DFT results

At the r2SCAN level, an extra B atom in amorphous Ta4N5 (mean over cells, at the highest saddle of the easiest endless path) (remark: a learned potential made the glass) shows a distance from B to the nearest host atom of 1.44 Å and a coordination number of B of 5.7.